crystal  case  theory  remark  result
gaseous NiClBr  name: bromochloronickel  G0W0@ωB97X-D3(BJ)//ωB97X-D3(BJ)  not checked against measurements  binding energy of occupied level 7 counted down from the HOMO, degenerate levels counted once 12.4 eV; binding energy of occupied level 8 counted down from the HOMO, degenerate levels counted once 12.8 eV; binding energy of occupied level 9 counted down from the HOMO, degenerate levels counted once 13.3 eV; binding energy of occupied level 10 counted down from the HOMO, degenerate levels counted once 14.6 eV; binding energy of occupied level 11 counted down from the HOMO, degenerate levels counted once 15.0 eV; binding energy of occupied level 12 counted down from the HOMO, degenerate levels counted once 15.8 eV
gaseous SnH(OMe)2  name: hydridodimethoxotin  G0W0@ωB97X-D3(BJ)//ωB97X-D3(BJ)  not checked against measurements  binding energy of occupied level 7 counted down from the HOMO, degenerate levels counted once 12.9 eV; binding energy of occupied level 8 counted down from the HOMO, degenerate levels counted once 13.4 eV; binding energy of occupied level 9 counted down from the HOMO, degenerate levels counted once 14.8 eV; binding energy of occupied level 10 counted down from the HOMO, degenerate levels counted once 15.1 eV; binding energy of occupied level 11 counted down from the HOMO, degenerate levels counted once 15.4 eV; binding energy of occupied level 12 counted down from the HOMO, degenerate levels counted once 15.5 eV
gaseous HfF3(NH2)  name: amidotrifluorohafnium  G0W0@ωB97X-D3(BJ)//ωB97X-D3(BJ)  not checked against measurements  binding energy of occupied level 7 counted down from the HOMO, degenerate levels counted once 26.7 eV; binding energy of occupied level 8 counted down from the HOMO, degenerate levels counted once 35.8 eV
gaseous SiF2(NCO)  name: difluoro(isocyanato)silicon  G0W0@ωB97X-D3(BJ)//ωB97X-D3(BJ)  not checked against measurements  binding energy of occupied level 7 counted down from the HOMO, degenerate levels counted once 16.9 eV; binding energy of occupied level 8 counted down from the HOMO, degenerate levels counted once 17.0 eV; binding energy of occupied level 9 counted down from the HOMO, degenerate levels counted once 17.0 eV; binding energy of occupied level 10 counted down from the HOMO, degenerate levels counted once 18.0 eV; binding energy of occupied level 11 counted down from the HOMO, degenerate levels counted once 18.1 eV; binding energy of occupied level 12 counted down from the HOMO, degenerate levels counted once 18.9 eV
gaseous Cu(CNMe)  name: (methyl isocyanide)copper  G0W0@ωB97X-D3(BJ)//ωB97X-D3(BJ)  not checked against measurements  binding energy of occupied level 7 counted down from the HOMO, degenerate levels counted once 17.4 eV; binding energy of occupied level 8 counted down from the HOMO, degenerate levels counted once 19.5 eV; binding energy of occupied level 9 counted down from the HOMO, degenerate levels counted once 25.9 eV; binding energy of occupied level 10 counted down from the HOMO, degenerate levels counted once 31.0 eV
gaseous Cr(CO)5(NCMe)  name: (acetonitrile)pentacarbonylchromium  G0W0@ωB97X-D3(BJ)//ωB97X-D3(BJ)  not checked against measurements  binding energy of occupied level 7 counted down from the HOMO, degenerate levels counted once 14.7 eV; binding energy of occupied level 8 counted down from the HOMO, degenerate levels counted once 15.1 eV; binding energy of occupied level 9 counted down from the HOMO, degenerate levels counted once 15.5 eV; binding energy of occupied level 10 counted down from the HOMO, degenerate levels counted once 16.4 eV; binding energy of occupied level 11 counted down from the HOMO, degenerate levels counted once 16.9 eV; binding energy of occupied level 12 counted down from the HOMO, degenerate levels counted once 17.8 eV
gaseous CuCp(OH2)  name: aqua(cyclopentadienyl)copper  G0W0@ωB97X-D3(BJ)//ωB97X-D3(BJ)  not checked against measurements  binding energy of occupied level 7 counted down from the HOMO, degenerate levels counted once 12.9 eV; binding energy of occupied level 8 counted down from the HOMO, degenerate levels counted once 14.8 eV; binding energy of occupied level 9 counted down from the HOMO, degenerate levels counted once 16.9 eV; binding energy of occupied level 10 counted down from the HOMO, degenerate levels counted once 16.9 eV; binding energy of occupied level 11 counted down from the HOMO, degenerate levels counted once 20.7 eV; binding energy of occupied level 12 counted down from the HOMO, degenerate levels counted once 21.5 eV
gaseous IrCl  name: iridium monochloride  G0W0@ωB97X-D3(BJ)//ωB97X-D3(BJ)  not checked against measurements  binding energy of occupied level 7 counted down from the HOMO, degenerate levels counted once 10.2 eV; binding energy of occupied level 8 counted down from the HOMO, degenerate levels counted once 10.8 eV; binding energy of occupied level 9 counted down from the HOMO, degenerate levels counted once 11.6 eV; binding energy of occupied level 10 counted down from the HOMO, degenerate levels counted once 12.1 eV; binding energy of occupied level 11 counted down from the HOMO, degenerate levels counted once 12.5 eV; binding energy of occupied level 12 counted down from the HOMO, degenerate levels counted once 12.7 eV
gaseous Ru(MeCp)H  name: hydrido(methylcyclopentadienyl)ruthenium  G0W0@ωB97X-D3(BJ)//ωB97X-D3(BJ)  not checked against measurements  binding energy of occupied level 7 counted down from the HOMO, degenerate levels counted once 12.8 eV; binding energy of occupied level 8 counted down from the HOMO, degenerate levels counted once 13.1 eV; binding energy of occupied level 9 counted down from the HOMO, degenerate levels counted once 13.9 eV; binding energy of occupied level 10 counted down from the HOMO, degenerate levels counted once 14.3 eV; binding energy of occupied level 11 counted down from the HOMO, degenerate levels counted once 14.8 eV; binding energy of occupied level 12 counted down from the HOMO, degenerate levels counted once 14.8 eV
gaseous FeO(OH)  name: hydroxooxoiron  G0W0@ωB97X-D3(BJ)//ωB97X-D3(BJ)  not checked against measurements; a ground state's spin is unsure  binding energy of occupied level 7 counted down from the HOMO, degenerate levels counted once 12.1 eV; binding energy of occupied level 8 counted down from the HOMO, degenerate levels counted once 12.7 eV; binding energy of occupied level 9 counted down from the HOMO, degenerate levels counted once 14.3 eV; binding energy of occupied level 10 counted down from the HOMO, degenerate levels counted once 15.6 eV; binding energy of occupied level 11 counted down from the HOMO, degenerate levels counted once 15.8 eV; binding energy of occupied level 12 counted down from the HOMO, degenerate levels counted once 16.8 eV
gaseous P(OH)  name: hydroxophosphorus  G0W0@ωB97X-D3(BJ)//ωB97X-D3(BJ)  not checked against measurements  binding energy of occupied level 7 counted down from the HOMO, degenerate levels counted once 15.5 eV; binding energy of occupied level 8 counted down from the HOMO, degenerate levels counted once 16.8 eV; binding energy of occupied level 9 counted down from the HOMO, degenerate levels counted once 20.0 eV; binding energy of occupied level 10 counted down from the HOMO, degenerate levels counted once 20.7 eV; binding energy of occupied level 11 counted down from the HOMO, degenerate levels counted once 32.5 eV
gaseous WCl4(OiPr)2  name: tetrachlorodiisopropoxotungsten  G0W0@ωB97X-D3(BJ)//ωB97X-D3(BJ)  not checked against measurements  binding energy of occupied level 7 counted down from the HOMO, degenerate levels counted once 11.5 eV; binding energy of occupied level 8 counted down from the HOMO, degenerate levels counted once 11.6 eV; binding energy of occupied level 9 counted down from the HOMO, degenerate levels counted once 12.3 eV; binding energy of occupied level 10 counted down from the HOMO, degenerate levels counted once 12.6 eV; binding energy of occupied level 11 counted down from the HOMO, degenerate levels counted once 12.6 eV; binding energy of occupied level 12 counted down from the HOMO, degenerate levels counted once 12.9 eV
gaseous AgCl(PH3)  name: chloro(phosphine)silver  G0W0@ωB97X-D3(BJ)//ωB97X-D3(BJ)  not checked against measurements  binding energy of occupied level 7 counted down from the HOMO, degenerate levels counted once 15.7 eV; binding energy of occupied level 8 counted down from the HOMO, degenerate levels counted once 22.7 eV; binding energy of occupied level 9 counted down from the HOMO, degenerate levels counted once 22.7 eV
gaseous TiCp  name: (cyclopentadienyl)titanium  G0W0@ωB97X-D3(BJ)//ωB97X-D3(BJ)  not checked against measurements; a ground state's spin is unsure  binding energy of occupied level 7 counted down from the HOMO, degenerate levels counted once 14.0 eV; binding energy of occupied level 8 counted down from the HOMO, degenerate levels counted once 17.8 eV; binding energy of occupied level 9 counted down from the HOMO, degenerate levels counted once 18.3 eV; binding energy of occupied level 10 counted down from the HOMO, degenerate levels counted once 22.8 eV; binding energy of occupied level 11 counted down from the HOMO, degenerate levels counted once 27.2 eV
gaseous OsCl3  name: osmium trichloride  G0W0@ωB97X-D3(BJ)//ωB97X-D3(BJ)  not checked against measurements  binding energy of occupied level 7 counted down from the HOMO, degenerate levels counted once 12.2 eV; binding energy of occupied level 8 counted down from the HOMO, degenerate levels counted once 12.2 eV; binding energy of occupied level 9 counted down from the HOMO, degenerate levels counted once 12.4 eV; binding energy of occupied level 10 counted down from the HOMO, degenerate levels counted once 12.8 eV; binding energy of occupied level 11 counted down from the HOMO, degenerate levels counted once 13.0 eV; binding energy of occupied level 12 counted down from the HOMO, degenerate levels counted once 13.3 eV
gaseous ZrCp(NH2)3  name: triamido(cyclopentadienyl)zirconium  G0W0@ωB97X-D3(BJ)//ωB97X-D3(BJ)  not checked against measurements  binding energy of occupied level 7 counted down from the HOMO, degenerate levels counted once 13.4 eV; binding energy of occupied level 8 counted down from the HOMO, degenerate levels counted once 13.8 eV; binding energy of occupied level 9 counted down from the HOMO, degenerate levels counted once 15.4 eV; binding energy of occupied level 10 counted down from the HOMO, degenerate levels counted once 17.6 eV; binding energy of occupied level 11 counted down from the HOMO, degenerate levels counted once 18.0 eV; binding energy of occupied level 12 counted down from the HOMO, degenerate levels counted once 22.5 eV